Formula	Symmetry	System	Functional	Remark	Result
cubic W	Im-3m	random substitution of tungsten by chlorine, 3.0 defects per 100 lattice sites, static lattice, directionally averaged	LDA + Kubo-Greenwood on PBEsol geometries	spin-orbit coupling, which is left out, would probably raise it	ρ_res 34.3 μΩ-cm; residual resistivity per unit defect concentration 11 μΩ cm per % of sites
alpha-cristobalite SiO2 (101) surface carrying 4.9 × 10¹⁴ single silanols/cm²	-	band of the Si-O stretch of OH bonded to Si (mixed with the motion of the slab's own bonds; bend of OH bonded to Si; the higher in wavenumber of 2 such; 6 modes per cell) at the reacting site after the step Hf-O-H* + HfCl4 → Hf-O-HfCl3* + HCl (earlier: HfCl4 binds at O-H and loses Cl as HCl, then H2O replaces the grafted group's Cl with OH, releasing HCl (three times)), 1.6 nm² supercell	PBEsol	not checked against measurements; the product may have lower forms; rough, from few k-points	integrated IR absorption intensity per cell, summed over both in-plane polarisations 300 km/mol
Si2H6(ads) → SiH3SiH2(ads) + H(ads) on Si-terminated TaSi2(10-12), CH3-precovered at 7.9 nm⁻²	-	1.53 nm² surface supercell	harmonic transition-state theory on r2SCAN+rVV10//rev-vdW-DF2	the same calculation in rev-vdW-DF2 missed its lab check on clean surfaces' barriers; the surface itself rearranges; the layer rearranges into a higher form than its reference, and a lower one may exist; an adsorbed state may be short-lived; the layer has a lower arrangement that the search missed; the barrier may be too low, as DFT didn't follow the whole path	log10 kb (s⁻¹ per site, unit coverages) at 300 °C -0.5
interstitial chlorine in amorphous gallium zinc oxide (Ga:Zn = 1:2)	-	mean of the values at the individual sites	r2SCAN + transition-state theory	a learned potential made the glass; not checked against measurements; a lower hop is often missed; one hop doesn't show how mobile it is	log₁₀ of the minimum-barrier Cl site-to-site hop rate (per s), charge -1, at 100 °C 1.1; log₁₀ of the minimum-barrier Cl site-to-site hop rate (per s), charge -1, at 250 °C 4.4; log₁₀ of the minimum-barrier Cl site-to-site hop rate (per s), charge -1, at 400 °C 6.3
monoclinic ZrO2	P21/c	Al on Zr's site next to F on O's site, charge +1, spin 1/2, on the O site with 3 Zr at a mean 2.09 Å, about C1 symmetry, nucleus: Zr with 7 O at 2.03 to 2.32 Å, 2.13 Å from the atom with the most spin	PBEsol on HSE06 geometries	a lower, rearranged state exists; the isotropic part lacks core polarization	Zr-91 spin-dipolar hyperfine constant A_dip (A∥ = A_iso + 2A_dip) 0.73 MHz
interstitial Rh atom in normal-density a-SiO2 generated by bond switching	-	defect charge +1, EF at mid-gap, mean over cells (lowest-energy site in each)	r2SCAN	not checked against measurements; the glass is a bond-switching model	heat of solution relative to bulk Rh 3.61 eV; solution energy relative to a free Rh atom -1.79 eV
α-Al2O3	R-3c	Ru on Al's site, charge 0, spin 1/2, about C3 symmetry, nucleus: O with 4 Al at 1.84 to 1.99 Å, 4.38 Å from the atom with the most spin, mean of 3 alike	HSE06	-	¹⁷O isotropic hyperfine coupling constant -1.31 MHz; ¹⁷O dipolar hyperfine coupling T (A∥ = a_iso + 2T) -0.36 MHz; ¹⁷O quadrupole coupling constant 2.25 MHz; electric field gradient asymmetry parameter 0.32; spin density integrated over the atom's Voronoi cell 0.001 electrons; p contribution to the site's PAW-sphere spin magnetisation 0.001 electrons
amorphous gallium zinc oxide with an atomic Ga:Zn ratio of 5:1	-	Ga atom (bonded to 4 O; 3.77 Å from the defect) at an O vacancy with one H 3.9 Å away (charge -1; as H on metal; the missing O was bonded to 2 Ga and 2 Zn; the metals nearest to the vacant site are Ga at 1.4 Å, Ga at 1.7 Å, Ga at 2.1 Å, Ga at 3.0 Å and Ga at 3.6 Å)	HSE06 on r2SCAN geometries	such values missed their lab check; a learned potential made the glass; metals trap two of the electrons	⁷¹Ga QCC (C_Q) 15.2 MHz
Si–Si cleavage through NH3-assisted water attack on SiH(OH)2-SiH3 (a molecular model of silicon) in aqueous solution	-	3 extra explicit H2O, [etchant] = 1 M, associative pathway	ωB97M-V/C-PCM//B3LYP-D4	this method missed its lab check; the change with temperature is unreliable	log10 of the per-bond transition state theory rate in s⁻¹ at 80 °C in 1 M etchant 3.5
reaction Mo((CH3)3CN)2(N(CH3)2)2* → Mo((CH3)3CN)2(CH3NCH2)(N(CH3)2)* + H* on Si-terminated tetragonal MoSi2(112) precovered with 4.8 CH3 per nm²	-	1.65 nm² surface supercell	rev-vdW-DF2	this method missed its lab check on clean surfaces' barriers; the barrier may be too high, as the path starts above the reactants' lowest state; the surface itself rearranges; the layer rearranges into a higher form than its reference, and a lower one may exist	activation energy from the adsorbed reactant 1.86 eV; transition-state energy relative to the gas-phase reactant 1.28 eV
amorphous phase of In-Ga-Zn-O with 3:1:1 cation stoichiometry	-	In atom (neighbours O at 2.04, 2.08, 2.15, 2.32 and 2.37 Å; nearest metal Zn at 3.09 Å; 2.16 Å from the defect) at an O vacancy (charge +2; the missing O was bonded to 4 In; nearest metals In at 2.2 Å, In at 2.4 Å, In at 2.5 Å, In at 2.8 Å and Zn at 3.3 Å)	r2SCAN ΔSCF	not checked against measurements; a learned potential made the glass; includes a lasting rearrangement of the glass; without the cell's charged background, about 0.2 eV higher per unit of positive charge	In 3d XPS binding energy shift vs. the mean over In atoms in the defect-free film 0.32 eV
amorphous indium zinc oxide with an atomic In:Zn ratio of 2:1	-	O atom (bonded to 3 In and 1 Zn; 3.38 Å from the defect) at an O vacancy (charge +2; the missing O was bonded to 3 In; nearest metals In at 2.0 Å, In at 2.0 Å, In at 2.2 Å, In at 3.4 Å and In at 3.4 Å)	LAK on r2SCAN geometries	such values missed their lab check; a learned potential made the glass	¹⁷O quadrupole coupling C_Q (eQV_zz/h) 4.39 MHz
amorphous indium gallium oxide with an atomic In:Ga ratio of 3:1	-	O atom (bonded to 1 In and 2 Ga; 2.75 Å from the defect) at interstitial H (charge -1; as H on metal; nearest metals In at 1.8 Å, In at 2.3 Å, Ga at 2.4 Å, Ga at 2.6 Å and Ga at 2.9 Å)	r2SCAN	not checked against measurements; a learned potential made the glass; it may ionize in a larger cell; usually not the lowest form at this charge; without the cell's charged background, about 0.2 eV higher per unit of positive charge; with the core hole its sign may differ	initial-state oxygen 1s core-electron binding energy minus its mean value in the film without defects -0.27 eV; initial-state oxygen 1s core-electron binding energy minus that of the same atom without the defect -0.01 eV
amorphous phase of In-Ga-Zn-O with 2:1:3 cation stoichiometry	-	In atom (bonded to 5 O at 2.10 to 2.19 Å), defect-free, melt-quenched sample 7	HSE06 on r2SCAN geometries	such values missed their lab check, which had only other elements; a learned potential made the glass	quadrupole coupling constant C_Q of ¹¹⁵In 274 MHz
amorphous phase of WO3	-	one Ar atom	transition-state theory on rev-vdW-DF2 on r2SCAN+rVV10 geometries	not checked against measurements; a learned potential made the glass; its cells are open ones, with large voids; may hold only below about 10^5 Pa; uncertain by an order of magnitude or more; a real film may be far more permeable; in some cells one of the path's saddles is unconfirmed, so the barrier may be too low, or a lower path may be missing, or the top is approximate, as no saddle converged	dilute-gas permeability at 25 °C (log10 of the value in mol/(m s Pa), median of 3 cells) -12.3
gas-phase dissociative ionization e⁻ + Ti(CH2Ph)Cl3 → Ti(CH2Ph)Cl2 + Cl⁺ + 2 e⁻	-	-	PBE0-D3(BJ)//ωB97X-D3(BJ)	not checked against measurements	thermochemical threshold at 0 K 16.80 eV
Zr_Mo with adjacent adsorbed H in monolayer 2H-MoTe2 without substrate	-	-	r2SCAN+rVV10	-	q at EF = E_VBM + Eg/2 -1 e
gas-phase dissociative electron attachment e⁻ + InMe2(dmp) → InMe2 + dmp⁻	-	dmp: 3-dimethylaminopropyl	CCSD(T)//ωB97X-D3(BJ)	not checked against measurements	thermochemical threshold at 0 K 3.30 eV
amorphous phase of InGaZnO4	-	reaction In-O + NH3 → In-NH2 + H-O of one molecule with one In-O bond, at one 2.27 Å bond picked for a low product, with the attacked In bonded to 5 O, and the leaving O to 1 Ga, 2 Zn and 1 In at angles of 90°, 95° and 118° to the bond	PBE0-D3(BJ) on r2SCAN+rVV10 geometries	barely checked against measurements; a learned potential made the glass; other bonds change too; probably about 0.2 eV too low, to judge by coupled cluster on molecules; the search is unsure in glasses with a metal; includes the molecule's move from another atom, where it may react more easily; the attacked bond doesn't fully break	activation energy relative to the molecule's lowest-energy state next to the bond 1.81 eV
peracetic acid (PAA) oxidation of the Si–Si bond of the Si model cluster Si(OH)3–SiF3 in aqueous solution	-	reactants plus 3 explicit H2O, etchant conc. 1 M, multistep oxidative route	PBE0-D3(BJ)/SMD//B3LYP-D4	this method missed its lab check; the change with temperature is unreliable	log10 of the per-bond transition state theory rate in s⁻¹ at 80 °C in 1 M etchant 8.1
antipolar orthorhombic (Pbca) Hf0.25Zr0.75O2 with Si on 3.12% of the cation sites	-	stress-free, one quasi-random Zr24Hf7SiO64 cell	r2SCAN+rVV10	-	mean Bader charge on Si atoms 3.27 e; mean Bader charge on Zr atoms 2.69 e; mean Bader charge on Hf atoms 2.73 e; mean Bader charge on O atoms -1.36 e
tetragonal Ti2CN	I4_1/amd	Mg_Ti, chemically ordered alloy	PBEsol on r2SCAN geometries	not checked against measurements	solution energy of Mg relative to bulk Mg and bulk Ti 2.84 eV
gaseous Mn(hfac)2(H2O)2	-	from the solid, SG C2/c, 2 formula units in the primitive cell, crystallographic disorder modelled as ordered	rev-vdW-DF2	-	magnitude of the molecular dipole 4.34 D; mean Mn-O bond length 2.140 angstrom
cubic Fe-Al compound FeAl	Pm-3m	under (110)[001] shear, all other stress components relaxed	PBEsol	not checked against measurements; in r2SCAN an instability sets in before the peak	critical engineering shear strain at the stress peak 24.5 %
gaseous MoO2(NH2)	-	name: amidodioxomolybdenum	G0W0@ωB97X-D3(BJ)//ωB97X-D3(BJ)	not checked against measurements	vertical ionization energy from occupied level 1 (counted from the HOMO, degenerate levels as one) 8.9 eV; vertical ionization energy from occupied level 2 (counted from the HOMO, degenerate levels as one) 11.1 eV; vertical ionization energy from occupied level 3 (counted from the HOMO, degenerate levels as one) 11.2 eV; vertical ionization energy from occupied level 4 (counted from the HOMO, degenerate levels as one) 11.8 eV; vertical ionization energy from occupied level 5 (counted from the HOMO, degenerate levels as one) 12.1 eV; vertical ionization energy from occupied level 6 (counted from the HOMO, degenerate levels as one) 12.7 eV
amorphous indium gallium oxide with an atomic In:Ga ratio of 1:1	-	Ga atom (bonded to 4 O at 1.81 to 1.90 Å), defect-free, melt-quenched sample 5	HSE06 on r2SCAN geometries	such values missed their lab check; a learned potential made the glass; the sign means little, as η is near 1	⁷¹Ga QCC (C_Q) -13.8 MHz
amorphous In-Zn oxide (In:Zn = 1:2)	-	In atom (neighbours O at 2.09, 2.11, 2.12 and 2.22 Å; nearest metal Zn at 2.99 Å; 1.99 Å from the defect) with the most spin in its sphere at an O vacancy with one H 2.0 Å away (charge 0; as H on metal; the missing O was bonded to 2 In and 2 Zn; the metals nearest to the vacant site are Zn at 1.9 Å, In at 2.0 Å, In at 2.2 Å, Zn at 3.0 Å and Zn at 3.3 Å)	HSE06 on r2SCAN geometries	a learned potential made the glass; it may ionize in a larger cell; this form is never the stable one in HSE06	site-projected s spin magnetisation (PAW sphere) 0.058 electrons; p spin population ρp inside the atom's PAW sphere 0.059 electrons; d contribution to the atomic spin moment inside the PAW sphere 0.012 electrons
cubic Al-La compound Al2La	Fd-3m	C_i-V_La	r2SCAN + defect scattering theory	not checked against measurements; a host atom left its site as it relaxed	dρ_0/dc (c → 0) 67.4 μΩ cm per at.%
fluorosilicate glass (SiOF) with 7% F (modelled as Si36F8O68)	-	reaction Si-F + H2S → Si-SH + HF of one molecule with one Si-F bond, at the bond with the lowest transition state found	rev-vdW-DF2 on r2SCAN+rVV10 geometries	barely checked against measurements; the glass is a bond-switching model; probably about 0.2 eV too low, to judge by coupled cluster on molecules	activation energy relative to the molecule's lowest-energy state next to the bond 1.67 eV
amorphous phase of In-Ga-Zn-O with 10:1:1 cation stoichiometry	-	Zn atom (bonded to 5 O; 3.84 Å from the defect) at an O vacancy (charge 0; the missing O was bonded to 3 In and 1 Ga; nearest metals Ga at 1.7 Å, In at 1.9 Å, In at 2.4 Å, In at 2.9 Å and In at 3.5 Å)	HSE06 on r2SCAN geometries	such values missed their lab check; a learned potential made the glass	⁶⁷Zn NMR quadrupolar coupling parameter C_Q 15.3 MHz
bare aluminum (111) substrate	-	band of the symmetric C-H stretch of CH3 bonded to N (one mode per cell) at the reacting site after the step SiMe3(NMe2) → SiMe3* + NMe2*, 1.1 nm² supercell	rev-vdW-DF2	the product may have lower forms	avg. bond length (stretching bonds) 1.113 angstrom
Gd-substituted Pbca HfO2 (antipolar orthorhombic), Gd/(all cations) = 6.25%, compensating O vacancy site fraction = 1.56%	-	coherent with the (001) plane of the polar phase at -2% biaxial strain, in its own most stable orientation, one SQS supercell (Hf30Gd2O63)	HSE06 on r2SCAN+rVV10 geometries	not checked against measurements; 4f levels left out	theoretical band gap (counting any defect levels) 5.54 eV